DFT results

| compound | symmetry | case | functional | remark | result |
|---|---|---|---|---|---|
| HfPd4Te5Se5 | P3m1 | neutral Se vacancy (site 1 of 5), 45-atom cell, from the pure elements | DFT-HSE06 | doubtful: it includes the strain energy of another functional's geometry | formation enthalpy 0.41 eV |
| Hf4AlC2Se | P-6m2 | - | OFR2 | - | density of states within about 0.4 eV of the Fermi energy 0.246 states/eV per atom |
| hafnium vanadium carbide Hf2V2C3 | C2/m | Zr_Hf, 1 of 10 replaced | vdW-DF3-opt2 | doubtful: it includes the strain energy of another functional's geometry | substitutional energy 0.12 eV |
| CoNiCu intermetallic | P4/nmm | (100) slab, 3.7-Å-thick slab | DFT (LDA) | - | E_vac − EF 4.37 eV |
| WIr8 intermetallic | I4/mmm | (001) slab, 7.7-Å-thick slab | PET-MAD-S 1.6 (machine-learned potential) | - | surface formation energy 3.16 J/m² |
| RaSr2Cd6As6 | P-31m | - | DFT-HSE06 | - | mixing enthalpy with respect to P-3m1 RaCd2As2 and P-3m1 SrCd2As2 10.88 meV per atom |
| rubidium nickel bromide Rb2NiBr5 | I4mm | - | MACE-MPA-0 (machine-learned potential) | without LO-TO splitting | highest Γ-point phonon frequency 269 cm-1 |
| A15 niobium-germanium | - | Rh_Ge, 12.5% Rh substitution | r²SCAN+D3(BJ)-ATM | - | density of states within about 0.4 eV of the Fermi energy 0.924 states/eV per atom |